First-principles data

| Crystal | Space group | Case | Method | Formation enthalpy [eV per atom] |
|---|---|---|---|---|
| Cu$_2$Ni$_3$S$_4$ | #160 | - | r2SCAN+rVV10 | -0.33 |
| KSbO3-type Bi$_3$O$_{11}$Os$_3$ | - | - | DFT-PBEsol | -1.19 |
| DyFe10Mo2 | Immm | - | DFT-r2SCAN | 0.05 |
| Au$_2$Pd | #71 | - | MS2 | -0.09 |
| BaMn$_2$N$_2$ | #139 | - | DFT-r2SCAN | -0.67 |
| As$_3$CoMo$_2$ | #71 | - | r2SCAN+rVV10 | -0.15 |
| CoGa2 | P4/mmm | - | DFT-r2SCAN | -0.20 |
| Cu$_3$MoO$_3$ | #51 | - | DFT-r2SCAN | -1.14 |
| AuCu$_2$Ge | #51 | - | DFT-r2SCAN | -0.01 |
| FeOs$_2$Ti | #225 | - | DFT-r2SCAN | -0.25 |
| Ca$_2$F$_6$Ti | #164 | - | r2SCAN+U | -3.96 |
| Hf$_2$MnNO$_5$Sc | #157 | - | r2SCAN+U | -3.02 |
| In$_2$N$_4$W | #227 | spin-unpolarized | DFT-r2SCAN | -0.17 |
| Au$_2$GeTa$_2$ | #63 | - | DFT-r2SCAN | 0.00 |
| CuHfTaTe$_5$ | #12 | - | r2SCAN+rVV10 | -0.52 |
| GeSSi | #17 | - | r2SCAN+rVV10 | -0.28 |